First-principles data

Within r2SCAN+rVV10, C14H4O6 in P21/c is found to have a mean Bader charge on carbon atoms of 0.46 e, a mean Bader charge on hydrogen atoms of 0.15 e and a mean Bader charge on oxygen atoms of -1.17 e.

Within r2SCAN+rVV10 shifted to the HSE06 gap, Pb₂HgO₂Cl₂ in C2/m is found to have a direct absorption onset at α = 1 μm⁻¹ of 3.52 eV, a calculated optical absorption onset relative to Eg of 0.33 eV, a direct absorption onset at α = 10 μm⁻¹ of 4.10 eV, a direct optical absorption coefficient α at λ = 589 nm of 0.00 per μm and a maximum theoretical PV efficiency for a 0.5-micrometer-thick absorber (direct absorption only) of 1.3 %.

La8Co3 in R-3 was studied in r2SCAN, where its average Bader volume of La equals 32.0 Å³ and its average Bader volume of Co equals 26.8 Å³.

Within r2SCAN+rVV10, Tl₅PaTe₄ in C2/m is found to have a minimum protactinium–tellurium bond distance d_min of 3.07 Å, a minimum thallium–tellurium bond distance d_min of 3.22 Å and a closest Tl–Tl contact distance of 3.30 Å.

Within r2SCAN+U shifted to the HSE06 gap, SrMn(SeO₃)₂ in P2₁/c is found to have a direct absorption onset at α = 1 μm⁻¹ of 4.89 eV, a calculated optical absorption onset relative to Eg of 0.01 eV, a direct absorption onset at α = 10 μm⁻¹ of 5.39 eV, a direct optical absorption coefficient α at λ = 589 nm of 0.00 per μm and a maximum theoretical PV efficiency for a 0.5-micrometer-thick absorber (direct absorption only) of 0.0 %.

ordered Rb₀.₄Na₀.₆I in C2/m was studied in r2SCAN+rVV10, where its atomic volume equals 40 Å³ per atom.

Within r2SCAN, Pd₅Cd in Cmmm is found to have an E_form of -0.2 eV/atom.

Within r2SCAN, SrPd₃Al₅ in Cmcm is found to have a mean Bader charge on strontium atoms of 1.45 e, a mean Bader charge on palladium atoms of -2.88 e and a mean Bader charge on aluminum atoms of 1.44 e.

K₂SiP₂ in Ibam was studied in r2SCAN+rVV10, where its average Bader volume of K equals 22.6 Å³, its average Bader volume of Si equals 8.9 Å³ and its average Bader volume of P equals 39.6 Å³.

polonium tetrafluoride (PoF₄) in I4₁/amd was studied in r2SCAN shifted to the HSE06 gap, where its direct absorption onset at α = 1 μm⁻¹ equals 5.67 eV, its calculated optical absorption onset relative to Eg equals 0.08 eV, its direct absorption onset at α = 10 μm⁻¹ equals 6.61 eV, its direct optical absorption coefficient α at λ = 589 nm equals 0.00 per μm and its maximum theoretical PV efficiency for a 0.5-micrometer-thick absorber (direct absorption only) equals 0.0 %.

IrGa5 in I4/mcm was studied in r2SCAN, where its E_form equals -0.3 eV/atom.

Within r2SCAN+U, V₂P₃O₁₀ in P2₁/m is found to have a main component Vzz of the EFG tensor at V of -5.57 ×10²¹ V/m², a η of the EFG at V of 0.32, an absolute value of the nuclear quadrupole coupling constant of vanadium of 7.01 MHz and a highest-frequency V NQR line of 1.49 MHz.

Within r2SCAN, HfNb2Pd5Pt4 in I4/mmm is found to have an average interband contribution to Im(ε) in the 800–2500 nm range of 22.

YCuAl in Pnma was studied in r2SCAN, where its real part of the dielectric function at 633 nm equals -7.3 and its Im(ε) at 633 nm equals 15.

Within r2SCAN, Ag₆AuZn₂ in C2/m is found to have a DOS at the Fermi level (SOC included) of 0.26 per eV per atom.

Ag4P2S7 in C2/c was studied in r2SCAN, where its energy separation between the two highest valence bands equals 0.00 eV.